{"formula": "orthorhombic LiAlP4O12", "sg": "Pbcn", "xc": "HSE06", "calculated band gap [eV]": 7.91}
{"formula": "orthorhombic K2PtTe2", "sg": "Immm", "xc": "HSE06", "calculated band gap [eV]": 1.47}
{"formula": "rhombohedral Na2PbMnBr6", "sg": "R3", "xc": "HSE06", "calculated band gap [eV]": 4.20}
{"formula": "rhombohedral BiInO3", "sg": "R-3", "xc": "HSE06", "calculated band gap [eV]": 2.85}
{"formula": "monoclinic SrMnSn2Br8", "sg": "P2/m", "xc": "HSE06", "calculated band gap [eV]": 3.21}
{"formula": "orthorhombic RbDy(SO4)2", "sg": "Pnna", "xc": "HSE06", "remark": "4f levels left out", "calculated band gap [eV]": 7.78}
{"formula": "tetragonal Ba2Pt3CuGa4", "sg": "P-4m2", "xc": "r²SCAN", "calculated band gap [eV]": 0.00}
{"formula": "hexagonal MgIn2P2", "sg": "P6_3/mmc", "xc": "HSE06", "calculated band gap [eV]": 0.00}